DFT results

Calculations on Ge migration by the vacancy mechanism in RuAl (Pm-3m) (on Al's site, paired with a vacancy of Al, rich limits set by the pure elements or spontaneous vacancies, ignoring other compounds) with RPBE on r2SCAN geometries (remark: the same calculation in r2SCAN missed its lab check; a structure wasn't relaxed in its final electronic state; an upper bound; the vacancy wasn't relaxed in its final electronic state; diffusion in real samples may be far faster) yield a diffusion activation energy at the equilibrium vacancy concentration under Ru-rich conditions of 5.07 eV and a diffusion activation energy at the equilibrium vacancy concentration under Al-rich conditions of 6.34 eV.

Calculations on Li diffusing by the vacancy mechanism in dititanium nitride (Ti2N) (P42/mnm, No. 136) (Ti-substitutional, in a pair with V_Ti, rich limits at Δμi = 0 or zero vacancy formation energy, whichever is reached first, without other compounds) with r2SCAN meta-GGA (remark: this method missed its lab check; diffusion in real samples may be far faster) yield a diffusion activation energy at the equilibrium vacancy concentration under Ti-rich conditions of 5.95 eV and a diffusion activation energy at the equilibrium vacancy concentration under N-rich conditions of 3.74 eV.

With optB86b-vdW on r2SCAN geometries, we obtain for Mo diffusing by the vacancy mechanism in pentatitanium trisilicide (Ti5Si3) (P63/mcm, No. 193) (Ti-substitutional, in a pair with V_Ti, rich limits at Δμi = 0 or zero vacancy formation energy, whichever is reached first, without other compounds) (remark: the same calculation in r2SCAN missed its lab check; a lower path may be missing; diffusion in real samples may be far faster) a diffusion activation energy at the equilibrium vacancy concentration under Ti-rich conditions of 5.82 eV and a diffusion activation energy at the equilibrium vacancy concentration under Si-rich conditions of 4.57 eV.

With PBEsol on r2SCAN geometries, we obtain for Mn diffusing by the vacancy mechanism in hafnium(III) nitride (HfN) (Fm-3m, No. 225) (N-substitutional, in a pair with V_N, rich limits at Δμi = 0 or zero vacancy formation energy, whichever is reached first, without other compounds) (remark: the same calculation in r2SCAN missed its lab check; diffusion in real samples may be far faster) a diffusion activation energy at the equilibrium vacancy concentration under Hf-rich conditions of 2.32 eV and a diffusion activation energy at the equilibrium vacancy concentration under N-rich conditions of 4.22 eV.

Calculations on La diffusing by the vacancy mechanism in elemental rhodium (Rh) (Fm-3m, No. 225) (on the Rh sublattice, in a pair with one Rh vacancy) with RPBE on r2SCAN geometries (remark: the same calculation in r2SCAN missed its lab check on differences between solutes) yield an activation energy of diffusion with equilibrium vacancies of 2.52 eV and an activation energy of diffusion at a fixed vacancy concentration of 0.77 eV.

Calculations on Ru diffusing by the vacancy mechanism in dimolybdenum nitride (Mo2N) (I41/amd, No. 141) (Mo-substitutional, in a pair with V_Mo, rich limits at Δμi = 0 or zero vacancy formation energy, whichever is reached first, without other compounds) with r2SCAN meta-GGA (remark: this method missed its lab check; the host's order may not be its lowest; the perfect host can distort, which makes this less sure; may not be converged with the cell's size; a lower path may be missing; diffusion in real samples may be far faster) yield a diffusion activation energy at the equilibrium vacancy concentration under Mo-rich conditions of 2.37 eV and a diffusion activation energy at the equilibrium vacancy concentration under N-rich conditions of 2.35 eV.

Calculations on Hf diffusing by the vacancy mechanism in copper (Cu) (Fm-3m, No. 225) (on the Cu sublattice, in a pair with one Cu vacancy) with PBEsol on r2SCAN geometries (remark: the same calculation in r2SCAN missed its lab check on differences between solutes) yield an activation energy of diffusion with equilibrium vacancies of 1.71 eV and an activation energy of diffusion at a fixed vacancy concentration of 0.46 eV.

With optB86b-vdW on r2SCAN geometries, we obtain for Ge diffusing by the vacancy mechanism in moly disilicide (MoSi2) (I4/mmm, No. 139) (Si-substitutional, in a pair with V_Si, rich limits at Δμi = 0 or zero vacancy formation energy, whichever is reached first, without other compounds) (remark: the same calculation in r2SCAN missed its lab check; may not be converged with the cell's size; diffusion in real samples may be far faster) a diffusion activation energy at the equilibrium vacancy concentration under Mo-rich conditions of 2.04 eV and a diffusion activation energy at the equilibrium vacancy concentration under Si-rich conditions of 2.73 eV.

Calculations on Cu migration by the vacancy mechanism in NiAl (Pm-3m) (on Ni's site, paired with a vacancy of Ni, rich limits set by the pure elements or spontaneous vacancies, ignoring other compounds) with RPBE on r2SCAN geometries (remark: the same calculation in r2SCAN missed its lab check; an upper bound; diffusion in real samples may be far faster) yield a diffusion activation energy at the equilibrium vacancy concentration under Ni-rich conditions of 3.46 eV and a diffusion activation energy at the equilibrium vacancy concentration under Al-rich conditions of 2.42 eV.

Calculations on Pd diffusing by the vacancy mechanism in nickel monosilicide (NiSi) (Pnma, No. 62) (substitutional on the Si site, paired with a Si vacancy, b < a < c setting, chemical potentials limited by the elemental phases or spontaneous vacancy formation, competing compounds neglected) with r2SCAN meta-GGA (remark: this method missed its lab check; may not be converged with the cell's size; an upper bound; diffusion in real samples may be far faster) yield a diffusion activation energy at the equilibrium vacancy concentration under Ni-rich conditions of 1.99 eV and a diffusion activation energy at the equilibrium vacancy concentration under Si-rich conditions of 2.93 eV.

With PBEsol on r2SCAN geometries, we obtain for W diffusing by the vacancy mechanism in Nb4N3 (I4/mmm, No. 139) (Nb-substitutional, in a pair with V_Nb, rich limits at Δμi = 0 or zero vacancy formation energy, whichever is reached first, without other compounds) (remark: the same calculation in r2SCAN missed its lab check; diffusion in real samples may be far faster) a diffusion activation energy at the equilibrium vacancy concentration under Nb-rich conditions of 5.84 eV and a diffusion activation energy at the equilibrium vacancy concentration under N-rich conditions of 3.80 eV.

With r2SCAN meta-GGA, we obtain for Ga migration by the vacancy mechanism in Al3Sc (Pm-3m) (on Al's site, paired with a vacancy of Al, rich limits set by the pure elements or spontaneous vacancies, ignoring other compounds) (remark: this method missed its lab check; diffusion in real samples may be far faster) a diffusion activation energy at the equilibrium vacancy concentration under Al-rich conditions of 2.55 eV and a diffusion activation energy at the equilibrium vacancy concentration under Sc-rich conditions of 1.89 eV.

Calculations on Co diffusing by the vacancy mechanism in zirconium (Zr) (P63/mmc, No. 194) (on the Zr sublattice, in a pair with one Zr vacancy) with RPBE on r2SCAN geometries (remark: the same calculation in r2SCAN missed its lab check on differences between solutes; a lower path may be missing) yield an activation energy of diffusion with equilibrium vacancies of 2.60 eV and an activation energy of diffusion at a fixed vacancy concentration of 0.54 eV.

With PBEsol on r2SCAN geometries, we obtain for Sn diffusing by the vacancy mechanism in titanium disilicide (TiSi2) (Fddd, No. 70) (replacing silicon, paired with a vacancy on the Si sublattice, a shortest and c longest axis, rich limits from elemental solids or vacancy formation energy falling to zero, secondary compounds ignored) (remark: the same calculation in r2SCAN missed its lab check; diffusion in real samples may be far faster) a diffusion activation energy at the equilibrium vacancy concentration under Ti-rich conditions of 2.46 eV and a diffusion activation energy at the equilibrium vacancy concentration under Si-rich conditions of 3.47 eV.

With optB86b-vdW on r2SCAN geometries, we obtain for Ru diffusing by the vacancy mechanism in Ta2AlC (P63/mmc, No. 194) (on the Al sublattice, in a pair with one Al vacancy) (remark: the same calculation in r2SCAN missed its lab check; diffusion in real samples may be far faster) an activation energy of diffusion with equilibrium vacancies, referenced to bulk Al of 3.86 eV.

With PBEsol on r2SCAN geometries, we obtain for Cu diffusing by the vacancy mechanism in TiTaN2 (I41/amd, No. 141) (alloy with ordered site occupancy, diffusing atom at a N lattice site, forming a pair with a missing N atom) (remark: the same calculation in r2SCAN missed its lab check; diffusion in real samples may be far faster) a diffusion activation energy at the equilibrium vacancy concentration, N2 reference of 4.58 eV.

With r2SCAN meta-GGA, we obtain for Al migration by the vacancy mechanism in Ti2AlN (P63/mmc) (self-diffusion) (remark: this method missed its lab check; diffusion in real samples may be far faster) an activation energy of diffusion with equilibrium vacancies, referenced to bulk Al of 4.05 eV.

With PBEsol on r2SCAN geometries, we obtain for Na diffusing by the vacancy mechanism in titanium trialuminide (TiAl3) (I4/mmm, No. 139) (Al-substitutional, in a pair with V_Al, rich limits at Δμi = 0 or zero vacancy formation energy, whichever is reached first, without other compounds) (remark: the same calculation in r2SCAN missed its lab check; an upper bound; diffusion in real samples may be far faster) a diffusion activation energy at the equilibrium vacancy concentration under Ti-rich conditions of 2.91 eV and a diffusion activation energy at the equilibrium vacancy concentration under Al-rich conditions of 3.45 eV.

Calculations on Si diffusing by the vacancy mechanism in copper dialuminide (CuAl2) (I4/mcm, No. 140) (Al-substitutional, in a pair with V_Al, rich limits at Δμi = 0 or zero vacancy formation energy, whichever is reached first, without other compounds) with r2SCAN meta-GGA (remark: this method missed its lab check; an upper bound; diffusion in real samples may be far faster) yield a diffusion activation energy at the equilibrium vacancy concentration under Cu-rich conditions of 1.85 eV and a diffusion activation energy at the equilibrium vacancy concentration under Al-rich conditions of 2.09 eV.

Calculations on W migration by the vacancy mechanism in MoN (Pnma) (on Mo's site, paired with a vacancy of Mo, axes b < c < a, rich limits set by the pure elements or spontaneous vacancies, ignoring other compounds) with r2SCAN meta-GGA (remark: this method missed its lab check; the perfect host can distort, which makes this less sure; diffusion in real samples may be far faster) yield a diffusion activation energy at the equilibrium vacancy concentration under Mo-rich conditions of 3.59 eV and a diffusion activation energy at the equilibrium vacancy concentration under N-rich conditions of 2.57 eV.

Calculations on Al diffusing by the vacancy mechanism in tantalum heminitride (Ta2N) (P-31m, No. 162) (Ta-substitutional, in a pair with V_Ta, rich limits at Δμi = 0 or zero vacancy formation energy, whichever is reached first, without other compounds) with PBEsol on r2SCAN geometries (remark: the same calculation in r2SCAN missed its lab check; diffusion in real samples may be far faster) yield a diffusion activation energy at the equilibrium vacancy concentration under Ta-rich conditions of 6.23 eV and a diffusion activation energy at the equilibrium vacancy concentration under N-rich conditions of 4.64 eV.

Calculations on Na migration by the vacancy mechanism in ZrN (Fm-3m) (on Zr's site, paired with a vacancy of Zr, rich limits set by the pure elements or spontaneous vacancies, ignoring other compounds) with r2SCAN meta-GGA (remark: this method missed its lab check; diffusion in real samples may be far faster) yield a diffusion activation energy at the equilibrium vacancy concentration under Zr-rich conditions of 6.07 eV and a diffusion activation energy at the equilibrium vacancy concentration under N-rich conditions of 3.86 eV.

With RPBE on r2SCAN geometries, we obtain for Co migration by the vacancy mechanism in Re (P63/mmc) (on Re's site, paired with a vacancy of Re) (remark: the same calculation in r2SCAN missed its lab check on differences between solutes) an activation energy of diffusion with equilibrium vacancies of 4.90 eV and an activation energy of diffusion at a fixed vacancy concentration of 1.77 eV.

With optB86b-vdW on r2SCAN geometries, we obtain for Mo diffusing by the vacancy mechanism in tantalum(III) nitride (TaN) (P-6m2, No. 187) (Ta-substitutional, in a pair with V_Ta, rich limits at Δμi = 0 or zero vacancy formation energy, whichever is reached first, without other compounds) (remark: the same calculation in r2SCAN missed its lab check; diffusion in real samples may be far faster) a diffusion activation energy at the equilibrium vacancy concentration under Ta-rich conditions of 7.09 eV and a diffusion activation energy at the equilibrium vacancy concentration under N-rich conditions of 4.42 eV.

Calculations on Ti migration by the vacancy mechanism in WSi2 (I4/mmm) (on W's site, paired with a vacancy of W, rich limits set by the pure elements or spontaneous vacancies, ignoring other compounds) with optB86b-vdW on r2SCAN geometries (remark: the same calculation in r2SCAN missed its lab check; may not be converged with the cell's size; an upper bound; diffusion in real samples may be far faster) yield a diffusion activation energy at the equilibrium vacancy concentration under W-rich conditions of 9.33 eV and a diffusion activation energy at the equilibrium vacancy concentration under Si-rich conditions of 8.40 eV.

Calculations on Co diffusing by the vacancy mechanism in molybdenum hemicarbide (Mo2C) (Pbcn, No. 60) (substituting for Mo, with an Mo vacancy partner, cell setting a < c < b, rich conditions bounded by the elemental phases or by spontaneous vacancy formation, other compounds neglected) with r2SCAN meta-GGA (remark: this method missed its lab check; a lower path may be missing; diffusion in real samples may be far faster) yield a diffusion activation energy at the equilibrium vacancy concentration under Mo-rich conditions of 4.85 eV and a diffusion activation energy at the equilibrium vacancy concentration under C-rich conditions of 4.60 eV.

With RPBE on r2SCAN geometries, we obtain for Co diffusing by the vacancy mechanism in tantalum(IV) carbide (TaC) (Fm-3m, No. 225) (C-substitutional, in a pair with V_C, rich limits at Δμi = 0 or zero vacancy formation energy, whichever is reached first, without other compounds) (remark: the same calculation in r2SCAN missed its lab check; diffusion in real samples may be far faster) a diffusion activation energy at the equilibrium vacancy concentration under Ta-rich conditions of 2.27 eV and a diffusion activation energy at the equilibrium vacancy concentration under C-rich conditions of 2.69 eV.

Calculations on Ag diffusing by the vacancy mechanism in tungsten monocarbide (WC) (P-6m2, No. 187) (W-substitutional, in a pair with V_W, rich limits at Δμi = 0 or zero vacancy formation energy, whichever is reached first, without other compounds) with r2SCAN meta-GGA (remark: this method missed its lab check; diffusion in real samples may be far faster) yield a diffusion activation energy at the equilibrium vacancy concentration under W-rich conditions of 9.49 eV and a diffusion activation energy at the equilibrium vacancy concentration under C-rich conditions of 9.03 eV.

With RPBE on r2SCAN geometries, we obtain for Co migration by the vacancy mechanism in CoSi2 (Fm-3m) (self-diffusion, rich limits set by the pure elements or spontaneous vacancies, ignoring other compounds) (remark: the same calculation in r2SCAN missed its lab check; diffusion in real samples may be far faster) a diffusion activation energy at the equilibrium vacancy concentration under Co-rich conditions of 4.35 eV and a diffusion activation energy at the equilibrium vacancy concentration under Si-rich conditions of 3.12 eV.

Calculations on Al diffusing by the vacancy mechanism in RuTi (Pm-3m, No. 221) (Ru-substitutional, in a pair with V_Ru, rich limits at Δμi = 0 or zero vacancy formation energy, whichever is reached first, without other compounds) with r2SCAN meta-GGA (remark: this method missed its lab check; a structure wasn't relaxed in its final electronic state; an upper bound; diffusion in real samples may be far faster) yield a diffusion activation energy at the equilibrium vacancy concentration under Ru-rich conditions of 7.19 eV and a diffusion activation energy at the equilibrium vacancy concentration under Ti-rich conditions of 5.49 eV.

Calculations on Co diffusing by the vacancy mechanism in titanium carbosilicide (Ti3SiC2) (P63/mmc, No. 194) (on the Si sublattice, in a pair with one Si vacancy) with PBEsol on r2SCAN geometries (remark: the same calculation in r2SCAN missed its lab check; a lower path may be missing; diffusion in real samples may be far faster) yield an activation energy of diffusion with equilibrium vacancies, referenced to bulk Si of 3.20 eV.

With r2SCAN meta-GGA, we obtain for Cu diffusing by the vacancy mechanism in titanium(IV) carbide (TiC) (Fm-3m, No. 225) (Ti-substitutional, in a pair with V_Ti, rich limits at Δμi = 0 or zero vacancy formation energy, whichever is reached first, without other compounds) (remark: this method missed its lab check; a lower path may be missing; diffusion in real samples may be far faster) a diffusion activation energy at the equilibrium vacancy concentration under Ti-rich conditions of 7.40 eV and a diffusion activation energy at the equilibrium vacancy concentration under C-rich conditions of 6.60 eV.